formula  symmetry  functional  result
Ti₅MoMn₆  Immm, orthorhombic  r2SCAN  average volume of titanium atoms by Bader partitioning 10.0 Å^3; average volume of molybdenum atoms by Bader partitioning 16.3 Å^3; average volume of manganese atoms by Bader partitioning 15.7 Å^3
Eu3S2F4  I4/mmm  r2SCAN  average volume of europium atoms by Bader partitioning 16.4 Å^3; average volume of sulfur atoms by Bader partitioning 26.0 Å^3; average volume of fluorine atoms by Bader partitioning 13.2 Å^3
BaIr₂Zn₅  Immm, orthorhombic  r2SCAN  average volume of barium atoms by Bader partitioning 27.8 Å^3; average volume of iridium atoms by Bader partitioning 25.4 Å^3; average volume of zinc atoms by Bader partitioning 17.0 Å^3
Ag₃MnI₂F₆  C2/m, monoclinic  r2SCAN+U  average volume of silver atoms by Bader partitioning 20.1 Å^3; average volume of manganese atoms by Bader partitioning 6.3 Å^3; average volume of iodine atoms by Bader partitioning 34.5 Å^3; average volume of fluorine atoms by Bader partitioning 14.5 Å^3